{"compound": "monoclinic LaZnAl", "space_group": "No. 12", "method": "r²SCAN", "bulk elastic modulus [GPa]": 56}
{"compound": "hexagonal FeGa2Al6", "space_group": "No. 189", "method": "r²SCAN", "bulk elastic modulus [GPa]": 89}